First-principles data

[DFT (r2SCAN)] lithium metaniobate (R3c, #161), structure type LiNbO3, shear plane (11-20), shear direction [1-100], other σ_ij = 0: relative volume change at 1.4% shear strain = 0.0 %, relative volume change at 3.5% shear strain = 0.1 %, relative volume change at 7% shear strain = 0.3 %, relative volume change at 10.5% shear strain = 0.8 %, relative volume change at 14% shear strain = 1.5 %, relative volume change at 15.8% shear strain = 2.0 %
[DFT (r2SCAN)] elemental tantalum (Im-3m, #229), [111] tensile deformation with full transverse and shear relaxation (remark: the structure may change to another form before the highest stress; past the first instability in r2SCAN): relative change in volume ΔV/V_0 under 37.5% tensile strain = 14.6 %, relative change in volume ΔV/V_0 under 40% tensile strain = 15.5 %, relative change in volume ΔV/V_0 under 42.5% tensile strain = 15.8 %
[DFT (r2SCAN)] AlN (P63mc), ordered alloy with P on 1 of 8 N sites, wurtzite structure, neutral Al8N7P cell of symmetry P3m1, in shear on (10-10) along [-12-10], other stresses relaxed: relative volume change at 1.4% shear strain = 0.0 %, relative volume change at 3.5% shear strain = 0.0 %, relative volume change at 7% shear strain = -0.1 %, relative volume change at 10.5% shear strain = -0.4 %, relative volume change at 14% shear strain = -0.7 %, relative volume change at 17.5% shear strain = -1.4 %
[DFT (r2SCAN)] carbon (Fd-3m, #227), uniaxial tension along [111] superimposed on a constant hydrostatic pressure of 4 GPa, other stress components relaxed, stress and strain relative to the hydrostatic state: relative change in volume ΔV/V_0 under 1% tensile strain = 0.9 %, relative change in volume ΔV/V_0 under 2.5% tensile strain = 2.3 %, relative change in volume ΔV/V_0 under 5% tensile strain = 4.6 %, relative change in volume ΔV/V_0 under 7.5% tensile strain = 6.9 %, relative change in volume ΔV/V_0 under 10% tensile strain = 9.2 %, relative change in volume ΔV/V_0 under 12.5% tensile strain = 11.4 %
[DFT (r2SCAN)] wolfram (Im-3m, #229), constant hydrostatic P = −2 GPa, (112)[-1-11] shear, other σ_ij relaxed, stress and strain referenced to the state under P alone: relative volume change at 1.4% shear strain = 0.0 %, relative volume change at 3.5% shear strain = 0.0 %, relative volume change at 7% shear strain = 0.2 %, relative volume change at 10.5% shear strain = 0.4 %, relative volume change at 14% shear strain = 0.8 %, relative volume change at 17.5% shear strain = 1.1 %
[DFT (r2SCAN)] gallium monoarsenide (F-43m, #216), under (110)[001] shear, all other stress components relaxed: relative volume change at 21% shear strain = 1.5 %, relative volume change at 24.5% shear strain = 2.2 %, relative volume change at 28% shear strain = 2.9 %, relative volume change at 31.5% shear strain = 4.3 %, relative volume change at 33.2% shear strain = 5.0 %, relative volume change at 35% shear strain = 5.9 %
[DFT (r2SCAN)] moly disilicide (I4/mmm, #139), C11b-type structure, tensile axis [101], uniaxial stress state (remark: past the first instability in r2SCAN): relative change in volume ΔV/V_0 under 12.5% tensile strain = 8.9 %, relative change in volume ΔV/V_0 under 15% tensile strain = 10.6 %, relative change in volume ΔV/V_0 under 17.5% tensile strain = 12.3 %
[DFT (r2SCAN)] indium monophosphide (F-43m, #216), under negative hydrostatic pressure: relative volume change at 12% mean linear strain = 40.5 %, relative volume change at 14% mean linear strain = 48.2 %, relative volume change at 16% mean linear strain = 56.1 %, relative volume change at 18% mean linear strain = 64.3 %
[DFT (r2SCAN)] strontium titanium trioxide (Pm-3m, #221), cubic perovskite structure, in tension along [110], other stresses relaxed (remark: in r2SCAN the structure is unstable, or nearly so, even before it's strained; run without spin, though a magnetic state lies lower at the highest stress): relative change in volume ΔV/V_0 under 30% tensile strain = 22.4 %, relative change in volume ΔV/V_0 under 32.5% tensile strain = 25.0 %, relative change in volume ΔV/V_0 under 35% tensile strain = 27.3 %, relative change in volume ΔV/V_0 under 37.5% tensile strain = 29.9 %, relative change in volume ΔV/V_0 under 40% tensile strain = 32.2 %, relative change in volume ΔV/V_0 under 42.5% tensile strain = 34.6 %
[DFT (r2SCAN)] SiC (P63mc), 4H polytype, in compression along [10-10], other stresses relaxed: relative volume change at 0.8% compressive strain = -0.6 %, relative volume change at 2% compressive strain = -1.4 %, relative volume change at 4% compressive strain = -2.8 %, relative volume change at 6% compressive strain = -4.2 %, relative volume change at 8% compressive strain = -5.5 %, relative volume change at 10% compressive strain = -6.8 %
[DFT (r2SCAN)] GaN (P63mc), ordered alloy with In on 1 of 6 Ga sites, wurtzite structure, neutral Ga5InN6 cell of symmetry P31m, in shear on (10-10) along [-12-10], other stresses relaxed: relative volume change at 21% shear strain = -1.4 %, relative volume change at 24.5% shear strain = -2.0 %, relative volume change at 28% shear strain = -2.7 %, relative volume change at 31.5% shear strain = -3.6 %
[DFT (r2SCAN)] nickel monosilicide (Pnma, #62), MnP-type phase, cell edges b < a < c, stretched along [110] with zero transverse and shear stresses: relative change in volume ΔV/V_0 under 1% tensile strain = 0.5 %, relative change in volume ΔV/V_0 under 2.5% tensile strain = 1.3 %, relative change in volume ΔV/V_0 under 5% tensile strain = 2.5 %, relative change in volume ΔV/V_0 under 7.5% tensile strain = 3.8 %, relative change in volume ΔV/V_0 under 10% tensile strain = 5.0 %, relative change in volume ΔV/V_0 under 12.5% tensile strain = 6.1 %